DFT results

monoclinic Cu2ZnGeTe3Se (#8) by PET-MAD-S 1.6 (machine-learned potential) → mean atomic volume 26 Å^3/atom